Within GAM, Ga₃B₃As₄Sb₂ (P3m1, trigonal) (-2.4% biaxial strain in the (0001) plane) is found to have a total energy per atom referenced to zero strain of 11.19 meV/atom and an average in-plane stress (tensile positive) of -3.459 GPa.

zinc-blende gallium mononitride (F4̄3m, cubic) (-0.8% uniaxial strain along [110]) was studied in PET-OMat-S+D3(BJ) (machine-learned potential), where its total energy per atom referenced to zero strain equals 0.600 meV/atom and its σ_uniaxial (tensile > 0) equals -2.200 GPa.

carbon bisulfide (Pa3̄, cubic) (-0.8% biaxial strain in the (001) plane) was studied in r2SCAN+D3(BJ), where its total energy per atom referenced to zero strain equals 0.174 meV/atom and its average in-plane stress (tensile positive) equals -0.069 GPa.

Hf₃ZrO₈ (Amm2, orthorhombic) (+3% biaxial strain in the (001) plane) was studied in r2SCAN meta-GGA, where its total energy per atom referenced to zero strain equals 35.79 meV/atom and its average in-plane stress (tensile positive) equals 16.40 GPa.

Within PET-OMAD-S (machine-learned potential), brookite titanium(IV) oxide (Pbca, orthorhombic) (+3.38% shear strain between [001] and [010]) is found to have a total energy per atom referenced to zero strain of 2.979 meV/atom and a shear stress of 2.702 GPa.

Within r2SCAN+D3(BJ), ditellurium iodide (C2/m, monoclinic) (+6.75% shear strain between [001] and [010]) is found to have a total energy per atom referenced to zero strain of 6.936 meV/atom and a shear stress of 0.821 GPa.

BaSrCo₄P₈ (P4/mmm, tetragonal) (+1% biaxial strain in the (001) plane) was studied in DFT-LDA (remark: doubtful), where its total energy per atom referenced to zero strain equals 2.330 meV/atom.

tetragonal barium metatitanate (P4mm, tetragonal) (-1.2% uniaxial strain along [110]) was studied in CHGNet 0.3.0 (machine-learned potential), where its total energy per atom referenced to zero strain equals 1.322 meV/atom and its σ_uniaxial (tensile > 0) equals -2.524 GPa.

Co₃PdNi₄ (C2/m, monoclinic) (-2% biaxial strain in the (100) plane) was studied in EAM (force field), where its total energy per atom referenced to zero strain equals 5.631 meV/atom and its average in-plane stress (tensile positive) equals -4.120 GPa.

Within PET-OMat-S (machine-learned potential), Cs₂AuBi (Cmcm, orthorhombic) (+3% biaxial strain in the (001) plane, other dimensions held) is found to have a total energy per atom referenced to zero strain of 6.570 meV/atom and an average in-plane stress (tensile positive) of 0.688 GPa.

MgPb₃Sn₂Se₆ (P3m1, trigonal) (-1% uniaxial strain along [11-20]) was studied in r2SCAN meta-GGA, where its total energy per atom referenced to zero strain equals 0.491 meV/atom and its σ_uniaxial (tensile > 0) equals -0.591 GPa.

PbSnSe₂ (Amm2, orthorhombic) (-1% uniaxial strain along [010]) was studied in DFT-LDA, where its total energy per atom referenced to zero strain equals 0.501 meV/atom and its σ_uniaxial (tensile > 0) equals -0.609 GPa.